- C<sub>16</sub>H<sub>8</sub>Cl<sub>2</sub>CuN<sub>2</sub>O<sub>4</sub> (space group P2<sub>1</sub>): r²SCAN+rVV10 nearest neighbours (H–C) 1.08 Å, nearest neighbours (C–O) 1.23 Å, nearest neighbours (N–C) 1.34 Å, nearest neighbours (C–C) 1.38 Å, nearest neighbours (C–Cl) 1.73 Å, nearest neighbours (Cu–O) 1.91 Å
- Mg2CdCl6 (space group C2/m): r²SCAN+rVV10 nearest neighbours (Mg–Cl) 2.50 Å, nearest neighbours (Cd–Cl) 2.61 Å
- Ca<sub>6</sub>PtP<sub>2</sub> (calcium platinum phosphide) (space group P-62m): r²SCAN+rVV10 nearest neighbours (Ca–P) 2.90 Å, nearest neighbours (Ca–Pt) 2.97 Å
- BaTaF7 (space group P21/m): r²SCAN nearest neighbours (Ta–F) 1.92 Å, nearest neighbours (Ba–F) 2.67 Å
- NaGaCl<sub>3</sub> (sodium gallium chloride) (space group P2<sub>1</sub>/m): r²SCAN+rVV10 nearest neighbours (Ga–Cl) 2.24 Å, nearest neighbours (Na–Cl) 2.75 Å
- KAgHg2Cl8 (space group P-1): r²SCAN+rVV10 nearest neighbours (Ag–Cl) 2.32 Å, nearest neighbours (Hg–Cl) 2.32 Å, nearest neighbours (K–Cl) 3.00 Å
- C<sub>10</sub>H<sub>8</sub>BiCl<sub>3</sub>N<sub>2</sub> (space group P-1): r²SCAN+rVV10 nearest neighbours (H–C) 1.08 Å, nearest neighbours (N–C) 1.34 Å, nearest neighbours (C–C) 1.38 Å, nearest neighbours (N–Bi) 2.49 Å, nearest neighbours (H–Cl) 2.51 Å, nearest neighbours (Bi–Cl) 2.54 Å
- Zr<sub>8</sub>Si (zirconium silicide) (space group I4/mmm): r²SCAN nearest neighbours (Zr–Si) 3.02 Å, nearest neighbours (Zr–Zr) 3.02 Å
- Sc-Mg-Ag compound Sc<sub>2</sub>Mg<sub>3</sub>Ag (space group Pmm2): r²SCAN nearest neighbours (Mg–Ag) 2.78 Å, nearest neighbours (Mg–Mg) 2.85 Å, nearest neighbours (Sc–Ag) 3.11 Å, nearest neighbours (Sc–Mg) 3.12 Å
- KPbLaBr<sub>6</sub> (potassium lead lanthanum bromide) (space group P-31c): r²SCAN+rVV10 nearest neighbours (La–Br) 2.95 Å, nearest neighbours (Pb–Br) 3.02 Å, nearest neighbours (K–Br) 3.25 Å
- Au-In compound Au<sub>6</sub>In<sub>5</sub> (space group Cmmm): r²SCAN nearest neighbours (Au–Au) 2.66 Å, nearest neighbours (Au–In) 2.77 Å
- KHg<sub>2</sub>PdBr<sub>8</sub> (potassium mercury palladium bromide) (space group P-1): r²SCAN+rVV10 nearest neighbours (Pd–Br) 2.47 Å, nearest neighbours (Hg–Br) 2.65 Å, nearest neighbours (K–Br) 3.31 Å